CaMg2N2 (P-3m1), temperature: 300, grain: 20
functional: Boltzmann equation in r²SCAN
κl,avg (300 K, phonon BTE, r2SCAN): 15.58 W/(m K)
smallest principal value of the lattice thermal conductivity tensor at 300 K from the Boltzmann transport equation with r²SCAN: 13.26 W/(m K)
ratio of largest to smallest principal lattice thermal conductivity at 300 K from the phonon Boltzmann equation at the r²SCAN level: 1.26
mean relative spectral width of the phonon modes at 300 K from Boltzmann transport theory at the r²SCAN level: 1.57 %
fractional contribution of intermode tunnelling to κph at T = 300 K from the phonon Boltzmann equation in r2SCAN: 1.99 %
average lattice thermal conductivity at 300 K for a grain size of 20 nm (r2SCAN): 7 W/(m K)